PW6B95-D3(BJ)//ωB97X-D3(BJ) (ωB97X-V for some structures) predicts that the oxidative addition Ru(C₆H₆)(g) + CH₄(g) → RuH(C₆H₆)(CH₃)(g) (remark: the same calculation in ωB97M-V missed its lab check on activation energies; spin-contaminated; a lower saddle may exist; a far lower saddle may exist) has a transition-state enthalpy at 298 K (relative to the separated reactants, singlet path, step 2 of 2) of 20.9 kJ/mol.

ωB97M-V//ωB97X-D3(BJ) gives the gas-phase oxidative addition MoHCp(CO)2 + H2 → MoH3Cp(CO)2 (remark: this method missed its lab check on activation energies) a transition-state enthalpy at 298 K (relative to the separated reactants, singlet path, step 2 of 2) of -112.4 kJ/mol.

r²SCAN-D4//ωB97X-D3(BJ) gives the gas-phase ligand exchange Ni(Me-amd)2 + BH3 → NiH(Me-amd) + BH2N(C(CH3)(NCH3))(CH3) (Me-amd: N,N'-dimethylacetamidinate) (remark: not checked against measurements; spin-contaminated) a transition-state enthalpy at 298 K (relative to the separated reactants, singlet path, step 2 of 2) of -107.4 kJ/mol.

PBE0-D3(BJ)//ωB97X-D3(BJ) predicts that the homogeneous gas reaction in which RhCl₃ and BBr₃ swap ligands to yield RhBrCl₂ and BBr₂Cl (remark: not checked against measurements; a ground state's spin is unsure; a lower saddle may exist) has a transition-state enthalpy at 298 K (relative to the separated reactants, singlet path, step 2 of 2) of -94.8 kJ/mol.

ωB97M-V//ωB97X-D3(BJ) predicts that the ligand exchange Ta(N(CH₃)₂)5 + SiH₂Cl₂ → TaH(N(CH₃)₂)4 + SiHCl₂N(CH₃)₂ in the gas phase (remark: not checked against measurements) has a transition-state enthalpy at 298 K (relative to the separated reactants, singlet path, step 1 of 2) of 4.9 kJ/mol.

CCSD(T)//ωB97X-D3(BJ) gives the homogeneous gas reaction in which BBr₃ and BCl₃ swap ligands to yield BBr₂Cl and BBrCl₂ (remark: not checked against measurements; its basis overbinds saddles with such heavy atoms, so the barrier is probably too low) a transition-state enthalpy at 298 K (relative to the separated reactants, singlet path, step 1 of 2) of 62.1 kJ/mol.

r²SCAN-D4//ωB97X-D3(BJ) predicts that the homogeneous gas reaction in which Pt(CH₂CHCH₂)₂ and SiCl(CH₃)₃ swap ligands to yield Pt(CH₂CHCH₂)Cl and Si(CH₂CHCH₂)(CH₃)₃ (remark: not checked against measurements; part of the path wasn't followed, so the barrier may be higher) has a transition-state enthalpy at 298 K (relative to the separated reactants, singlet path, step 1 of 2) of 91.3 kJ/mol.

ωB97M-V//ωB97X-D3(BJ) gives the gas-phase reaction Hf(CH3O)(MeCp)2(CH3) + cyclo[CH2SiH2CH2SiH2] → Hf(CH2SiH2CH2SiH2OCH3)(MeCp)2(CH3) (second reactant: a molecular model of a carbosilane ring of two Si; surface modeled: a low-k organosilicate) (remark: not checked against measurements; part of the path wasn't followed, so the barrier may be higher) a transition-state enthalpy at 298 K (relative to the separated reactants, singlet path) of 68.8 kJ/mol.

ωB97M-V//ωB97X-D3(BJ) gives the gas-phase reaction Ru(C2H5)Cp(CO)2 + Si(OH)(OSiH3)3 → Ru(C2H5)(OH)(CO)2 + Si(OSiH3)3(cyclo[CHCHCHCHCH]) (second reactant: a molecular model of a lone silanol; surface modeled: silica) (remark: not checked against measurements; another of the model's groups binds in the highest saddle, which may lie too low) a transition-state enthalpy at 298 K (relative to the separated reactants, singlet path, step 2 of 2) of 171.2 kJ/mol.

PW6B95-D3(BJ)//ωB97X-D3(BJ) predicts that the gas-phase reaction Hf(CH3O)(MeCp)2(CH3) + SiH(NH2)3 → HfH(MeCp)2(CH3) + Si(NH2)3(OCH3) (second reactant: a molecular model of a hydride on nitride; surface modeled: silicon nitride) (remark: not checked against measurements; the saddle lies below the separated products; part of the path wasn't followed, so the barrier may be higher) has a transition-state enthalpy at 298 K (relative to the separated reactants, singlet path) of 7.6 kJ/mol.

r²SCAN-D4//ωB97X-D3(BJ) gives the gas-phase reaction RuCp2 + Si(OH)(OSiH3)3 → RuCp(OH) + Si(OSiH3)3(cyclo[CHCHCHCHCH]) (second reactant: a molecular model of a lone silanol; surface modeled: silica) (remark: not checked against measurements; another of the model's groups binds in the highest saddle, which may lie too low) a transition-state enthalpy at 298 K (relative to the separated reactants, singlet path, step 2 of 2) of 251.3 kJ/mol.

CCSD(T)//ωB97X-D3(BJ) gives the homogeneous gas reaction in which HfF₄ and BCl₃ swap ligands to yield HfClF₃ and BCl₂F (remark: not checked against measurements; its basis overbinds saddles with such heavy atoms, so the barrier is probably too low) a transition-state enthalpy at 298 K (relative to the separated reactants, singlet path, step 1 of 2) of -13.0 kJ/mol.

r²SCAN-D4//ωB97X-D3(BJ) predicts that the gas-phase ligand exchange Cu(dmap)2 + SiH2I2 → Cu(dmap)I + SiH2IOCH(CH2N(CH3)2)(CH3) (dmap: 1-dimethylamino-2-propoxide) (remark: not checked against measurements; part of the path wasn't followed, so the barrier may be higher) has a transition-state enthalpy at 298 K (relative to the separated reactants, doublet path) of -51.7 kJ/mol.

PBE0-D3(BJ)//ωB97X-D3(BJ) predicts that the gas-phase protolysis MoCp2Cl2 + N2H4 → Mo(NH2NH)CpCl2 + CpH (remark: the same calculation in ωB97M-V missed its lab check on activation energies; a far lower saddle may exist) has a transition-state enthalpy at 298 K (relative to the separated reactants, triplet path, step 1 of 2) of 72.9 kJ/mol.

PW6B95-D3(BJ)//ωB97X-D3(BJ) predicts that the bimolecular gas-phase O-transfer step from Ir(CH₂CHCH₂)(CO)₂ + N₂O to IrO(CH₂CHCH₂)(CO)₂ + N₂ (remark: the same calculation in ωB97M-V missed its lab check on activation energies; a far lower saddle may exist) has a transition-state enthalpy at 298 K (relative to the separated reactants, singlet path, step 1 of 2) of 180.3 kJ/mol.

ωB97M-V//ωB97X-D3(BJ) predicts that the gas-phase addition MoO2(acac)2 + BH3 → MoH(O)(BH2O)(acac)2 (acac: acetylacetonate) (remark: not checked against measurements) has a transition-state enthalpy at 298 K (relative to the separated reactants, singlet path, step 1 of 2) of -34.2 kJ/mol.

r²SCAN-D4//ωB97X-D3(BJ) (ωB97X-V for some structures) predicts that the homogeneous gas reaction in which ReCl₅ and BH₃ swap ligands to yield ReHCl₄ and BH₂Cl (remark: not checked against measurements; strong spin-orbit coupling is left out) has a transition-state enthalpy at 298 K (relative to the separated reactants, triplet path, step 1 of 2) of -11.7 kJ/mol.

PW6B95-D3(BJ)//ωB97X-D3(BJ) gives the gas-phase ligand exchange Ir(hfac)(CO)2 + BH3 → IrH(CO)2 + BH2OC(CF3)(CHC(CF3)(O)) (hfac: hexafluoroacetylacetonate) (remark: not checked against measurements) a transition-state enthalpy at 298 K (relative to the separated reactants, singlet path, step 2 of 2) of -37.4 kJ/mol.

r²SCAN-D4//ωB97X-D3(BJ) gives the gas-phase protolysis ScCp3 + N2H4 → Sc(NH2NH)Cp2 + CpH (remark: the same calculation in ωB97M-V missed its lab check on activation energies) a transition-state enthalpy at 298 K (relative to the separated reactants, singlet path, step 1 of 2) of -13.4 kJ/mol.

r²SCAN-D4//ωB97X-D3(BJ) predicts that the gas-phase ligand exchange Nb(N(CH3)2)5 + BH3 → NbH(N(CH3)2)4 + BH2N(CH3)2 (remark: not checked against measurements) has a transition-state enthalpy at 298 K (relative to the separated reactants, singlet path, step 2 of 2) of -119.6 kJ/mol.

ωB97M-V//ωB97X-D3(BJ) predicts that the homogeneous gas reaction in which HfF₄ and SiCl₄ swap ligands to yield HfClF₃ and SiCl₃F (remark: not checked against measurements; part of the path wasn't followed, so the barrier may be higher) has a transition-state enthalpy at 298 K (relative to the separated reactants, singlet path) of 39.0 kJ/mol.

CCSD(T)//ωB97X-D3(BJ) gives the homogeneous gas reaction in which ZrCl₄ and BBr₃ swap ligands to yield ZrBrCl₃ and BBr₂Cl (remark: not checked against measurements; its basis overbinds saddles with such heavy atoms, so the barrier is probably too low) a transition-state enthalpy at 298 K (relative to the separated reactants, singlet path, step 1 of 2) of 7.0 kJ/mol.

r²SCAN-D4//ωB97X-D3(BJ) gives the protolytic elimination of HF from RhF₆ + CH₃CH₂OH to form Rh(CH₃CH₂O)F₅ in the gas phase (remark: the same calculation in ωB97M-V missed its lab check on activation energies; spin-contaminated) a transition-state enthalpy at 298 K (relative to the separated reactants, doublet path, step 2 of 2) of 98.4 kJ/mol.

PW6B95-D3(BJ)//ωB97X-D3(BJ) gives the gas-phase ligand exchange ReF6 + BH3 → ReHF5 + BH2F (remark: not checked against measurements; strong spin-orbit coupling is left out) a transition-state enthalpy at 298 K (relative to the separated reactants, doublet path, step 1 of 2) of 23.2 kJ/mol.

PW6B95-D3(BJ)//ωB97X-D3(BJ) gives the gas-phase oxidative addition TaHCp2 + N2H4 → TaH(NH2)2Cp2 (remark: the same calculation in ωB97M-V missed its lab check on activation energies; strong spin-orbit coupling is left out) a transition-state enthalpy at 298 K (relative to the separated reactants, triplet path, step 1 of 2) of 91.0 kJ/mol.

ωB97M-V//ωB97X-D3(BJ) gives the gas-phase protolysis Ni(Me-amd)2 + HI → Ni(Me-amd)I + HMe-amd (HMe-amd: N,N'-dimethylacetamidine, Me-amd: N,N'-dimethylacetamidinate) (remark: this method missed its lab check on activation energies; spin-contaminated) a transition-state enthalpy at 298 K (relative to the separated reactants, singlet path, step 2 of 2) of -89.1 kJ/mol.

ωB97M-V//ωB97X-D3(BJ) gives the homogeneous gas reaction in which TiI₄ and Ga(CH₃)₃ swap ligands to yield Ti(CH₃)I₃ and Ga(CH₃)₂I (remark: not checked against measurements) a transition-state enthalpy at 298 K (relative to the separated reactants, singlet path, step 1 of 2) of 11.7 kJ/mol.

PW6B95-D3(BJ)//ωB97X-D3(BJ) gives the homogeneous gas reaction in which ReF₆ and AlCl₃ swap ligands to yield ReClF₅ and AlCl₂F (remark: not checked against measurements; strong spin-orbit coupling is left out) a transition-state enthalpy at 298 K (relative to the separated reactants, doublet path, step 1 of 2) of -7.4 kJ/mol.

r²SCAN-D4//ωB97X-D3(BJ) predicts that the gas-phase ligand exchange Cu(acac)2 + Al(C2H5)3 → Cu(C2H5)(acac) + Al(C2H5)2(acac) (acac: acetylacetonate) (remark: not checked against measurements; a far lower saddle may exist) has a transition-state enthalpy at 298 K (relative to the separated reactants, doublet path, step 1 of 2) of -23.7 kJ/mol.

r²SCAN-D4//ωB97X-D3(BJ) gives the gas-phase addition of HCOOH to WO₂Cl₂ to form WO(HCOO)(OH)Cl₂ (remark: not checked against measurements; part of the path wasn't followed, so the barrier may be higher) a transition-state enthalpy at 298 K (relative to the separated reactants, singlet path, step 2 of 2) of -43.3 kJ/mol.

ωB97M-V//ωB97X-D3(BJ) gives the gas-phase silylation Ni(dmap)2 + SiH2Cl2 → Ni(SiHCl2)(dmap) + Hdmap (Hdmap: 1-dimethylamino-2-propanol, dmap: 1-dimethylamino-2-propoxide) (remark: not checked against measurements) a transition-state enthalpy at 298 K (relative to the separated reactants, triplet path, step 2 of 2) of 47.9 kJ/mol.

PW6B95-D3(BJ)//ωB97X-D3(BJ) gives the protolytic elimination of CH₃CHCH₂ from Mo(CH₂CHCH₂)₄ + HCl to form Mo(CH₂CHCH₂)₃Cl in the gas phase (remark: the same calculation in ωB97M-V missed its lab check on activation energies) a transition-state enthalpy at 298 K (relative to the separated reactants, singlet path, step 1 of 2) of 77.1 kJ/mol.